| crystal | symmetry | case | theory | remark | formation energy relative to that of O's most stable site (extreme Pd-rich limit, where a native defect costs no energy) [eV] | formation energy relative to that of O's most stable site (extreme Al-rich limit, where a native defect costs no energy) [eV] | formation energy relative to that of O's most stable site (chemical potentials midway between their two extremes) [eV] |
|---|---|---|---|---|---|---|---|
| PdAl | P213 | off-center O on Pd's site | r2SCAN | not checked against measurements | 0.68 | 0.00 | 0.00 |